Simulation summary

When SnHgAg2Se4 (Pmn21) is measured, the density is 6.523 g/cm³ (orthorhombic, calculated from X-ray data). SnHgAg₂Se₄ (Pmn2₁) was studied in r²SCAN+rVV10, where its mass per unit volume equals 6.40 g cm⁻³, its E_compound − E_competing phases equals 14 meV atom⁻¹ and its E_coh equals 2.93 eV per atom.
Within r²SCAN+D4, Ta₄TeSe₄S₃ (R3m) is found to have a mass per unit volume of 7.69 g cm⁻³, an E_compound − E_competing phases of 31 meV atom⁻¹ and a total density of states (TDOS) at EF of 0.47 per eV per atom.
InCd₂Mg₅TlSe₈ (P2/m) was studied in r2SCAN meta-GGA, where its mass per unit volume equals 4.56 g cm⁻³, its E_compound − E_competing phases equals 26 meV atom⁻¹ and its E_coh equals 3.19 eV per atom.
As measured, BiVO4 (I41/amd) has a density of 6.25 g/cm³ (dreyerite, X-ray). tetragonal zircon bismuth vanadium tetraoxide was studied in r²SCAN+U, where its mass per unit volume equals 6.26 g cm⁻³ and its E_compound − E_competing phases equals -56 meV atom⁻¹.
Sc₆Tl₂Sb₃Se₆ (P3̄1m) was studied in r2SCAN meta-GGA, where its mass per unit volume equals 5.44 g cm⁻³, its E_coh equals 4.40 eV per atom and its total density of states (TDOS) at EF equals 0.11 per eV per atom.
Within r2SCAN meta-GGA, KRhSb (P4/nmm) is found to have a mass per unit volume of 4.58 g cm⁻³, an E_compound − E_competing phases of 28 meV atom⁻¹, an E_coh of 3.44 eV per atom and a total density of states (TDOS) at EF of 0.56 per eV per atom.
Within r2SCAN meta-GGA, Mo₅W₃ (Pmm2) is found to have a mass per unit volume of 13.60 g cm⁻³, an E_compound − E_competing phases of 7 meV atom⁻¹, an E_coh of 6.51 eV per atom and a total density of states (TDOS) at EF of 0.51 per eV per atom.
Be₂Zn₂SeS₃ (Pmn2₁) was studied in r2SCAN meta-GGA, where its mass per unit volume equals 3.82 g cm⁻³, its E_compound − E_competing phases equals 57 meV atom⁻¹ and its E_coh equals 3.75 eV per atom.
As measured, Fe3B (I-4) has a density of 7.3 g/cm³ (tetragonal). Within r2SCAN meta-GGA, tetragonal triiron boride (I4̄) is found to have a mass per unit volume of 7.50 g cm⁻³, an E_compound − E_competing phases of 38 meV atom⁻¹, an E_coh of 5.19 eV per atom and a total density of states (TDOS) at EF of 0.50 per eV per atom.
Within r²SCAN0, BeCa₁₆Ba₇Br₄₈ (P31m) is found to have a mass per unit volume of 3.43 g cm⁻³ and an E_compound − E_competing phases of 41 meV atom⁻¹.
Within r2SCAN meta-GGA, ScV2Al20 (Fd-3m) is found to have a mass per unit volume of 3.10 g cm⁻³, an E_compound − E_competing phases of 17 meV atom⁻¹, an E_coh of 3.89 eV per atom and a total density of states (TDOS) at EF of 0.33 per eV per atom.
Cu₇Mg₆ (R3̄m) was studied in r2SCAN meta-GGA, where its mass per unit volume equals 4.99 g cm⁻³, its E_compound − E_competing phases equals 16 meV atom⁻¹, its E_coh equals 2.98 eV per atom and its total density of states (TDOS) at EF equals 0.36 per eV per atom.
AlScF₆ (Fm3̄m) was studied in r2SCAN meta-GGA, where its mass per unit volume equals 2.78 g cm⁻³, its E_compound − E_competing phases equals -2 meV atom⁻¹ and its E_coh equals 5.68 eV per atom.
AlGaHf₂ (C2/m) was studied in r2SCAN meta-GGA, where its mass per unit volume equals 10.00 g cm⁻³, its E_compound − E_competing phases equals 44 meV atom⁻¹, its E_coh equals 5.28 eV per atom and its total density of states (TDOS) at EF equals 0.43 per eV per atom.
PtEu₃Cl₃ (I4₁32) was studied in r²SCAN+rVV10, where its mass per unit volume equals 6.21 g cm⁻³, its E_compound − E_competing phases equals 96 meV atom⁻¹, its E_coh equals 4.53 eV per atom and its total density of states (TDOS) at EF equals 0.43 per eV per atom.
Within r2SCAN meta-GGA, PtW₄C₃ (P6̄m2) is found to have a mass per unit volume of 17.11 g cm⁻³, an E_compound − E_competing phases of 36 meV atom⁻¹, an E_coh of 7.71 eV per atom and a total density of states (TDOS) at EF of 0.25 per eV per atom.
In the lab, HfN (Fm-3m) shows a density of 13.8 g/cm³. In the lab, HfN (NaCl type, Fm-3m) shows a cohesive energy of 8.03 eV per atom. hafnium(III) nitride (P6₃/mmc) (non-spin-polarized) was studied in r2SCAN meta-GGA, where its mass per unit volume equals 13.66 g cm⁻³, its E_coh equals 7.39 eV per atom and its total density of states (TDOS) at EF equals 0.255 per eV per atom.
In the lab, GeAs (tetragonal high-pressure phase (distorted NaCl), quenched, I4mm) shows a density of 6.1 g/cm³ (X-ray density). germanium monoarsenide (R3̄) was studied in r2SCAN meta-GGA, where its mass per unit volume equals 3.25 g cm⁻³, its E_compound − E_competing phases equals 27 meV atom⁻¹ and its E_coh equals 3.41 eV per atom.
Within r2SCAN meta-GGA, GdAg8Hg15CdGa7S32 (P1) is found to have a mass per unit volume of 6.10 g cm⁻³, an E_compound − E_competing phases of 35 meV atom⁻¹ and an E_coh of 2.81 eV per atom.
Sc₇C₂O₆ (Fm3̄m) was studied in r2SCAN meta-GGA, where its mass per unit volume equals 4.00 g cm⁻³, its E_compound − E_competing phases equals 22 meV atom⁻¹, its E_coh equals 6.89 eV per atom and its total density of states (TDOS) at EF equals 0.14 per eV per atom.
Within r2SCAN meta-GGA, scandium dioxide (C2/m) is found to have a mass per unit volume of 4.04 g cm⁻³, an E_compound − E_competing phases of 77 meV atom⁻¹ and an E_coh of 6.38 eV per atom.
AlSbI₄Br₂ (P1̄) was studied in r²SCAN+rVV10, where its mass per unit volume equals 4.32 g cm⁻³, its E_compound − E_competing phases equals 19 meV atom⁻¹ and its E_coh equals 2.62 eV per atom.
Within r2SCAN meta-GGA, Tl₄Pd₁₂B (Cmmm) is found to have a mass per unit volume of 12.80 g cm⁻³, an E_coh of 4.03 eV per atom and a total density of states (TDOS) at EF of 0.375 per eV per atom.
Sc₆As₅Se (P6̄m2) was studied in r2SCAN meta-GGA, where its mass per unit volume equals 4.84 g cm⁻³, its E_compound − E_competing phases equals 29 meV atom⁻¹, its E_coh equals 5.06 eV per atom and its total density of states (TDOS) at EF equals 0.23 per eV per atom.